DFT results

Cl on O's site in PrInO3 in Pnma (site 4c at 0.45 0.25 0.62) was studied in r2SCAN with HSE06 band edges (remark: 4f levels left out), where its ε(+/0) − Ev equals 4.19 eV and its donor ionization energy (+/0) equals 0.01 eV.
Within r²SCAN, the (100) facet of orthorhombic DyCoSn in Pnma (terminated by Dy over Co) is found to have a surface formation energy of 1.41 J/m².
Within CCSD(T) embedded in RPA+, Pd_i diffusion in BAs (zinc-blende, charge state 0) (remark: The region's orbitals weren't clearly set apart from the rest in both structures, so the two regions may not be alike; this method missed its lab check) is found to have a migration energy barrier for 3D percolation of 0.94 eV.
Within HSE, Si vacancy in Ag2SiTe3 in Cc (remark: further charges may be stable) is found to have an ε(0/2-) − Ev of 0.56 eV and an Ec − ε(0/2-) of 0.55 eV.